Calculated properties

formula, symmetry, theory, lowest optical phonon at the zone centre (negative if imaginary) [cm⁻¹]
hexagonal CoGa2Al6, #189, DFT (PBEsol), 93.53
monoclinic In2V2O7, #12, DFT (r2SCAN), 122.1
AcZnAsO, P4/nmm, DFT (PBEsol), 58.14
YScSb, P4/nmm, MACE-MPA-0 (machine-learned potential), 73.90